First-principles data

Formula & Symmetry & Theory & Bulk elastic modulus [GPa] \\
\hline
Mg$_2$VWO$_6$ & #14 & r2SCAN+U & 188 \\